First-principles data

According to HSE06 (partly with r2SCAN force constants) + T-matrix and Boltzmann transport, Se on O's site in rutile SnO2 [P42/mnm] (neutral, Se relaxed off the site, 1e20 defects/cm³) (remark: the same calculation in r2SCAN missed its lab check) has an average phonon-defect relaxation rate 1/τ at 1.5 THz, force-constant change only of 1.3 ns⁻¹, an average phonon-defect relaxation rate 1/τ at 2 THz, force-constant change only of 5.7 ns⁻¹, an average phonon-defect relaxation rate 1/τ at 3 THz, force-constant change only of 81 ns⁻¹, an average phonon-defect relaxation rate 1/τ at 4 THz, force-constant change only of 70 ns⁻¹, an average phonon-defect relaxation rate 1/τ at 6 THz, force-constant change only of 75 ns⁻¹ and an average phonon-defect relaxation rate 1/τ at 8 THz, force-constant change only of 110 ns⁻¹. At the RPBE//r2SCAN+rVV10 level, the reaction O-Zr(C5H5)(NMe2)2* + O3 → O-Zr(C5H5)(NMe2)(NMeCH2-OOOH)* (oxidant's insertion; following O-H* + ZrCp(NMe2)3 → O-Zr(C5H5)(NMe2)2* + HNMe2; the grafted Zr is bonded to two O of the surface) on hydroxylated monoclinic ZrO2(-111), with 4.5 bridging OH per nm² (1.33 nm² cell) (remark: not checked against measurements; other bonds change too) shows a reaction energy from separated reactants to product of -1.45 eV.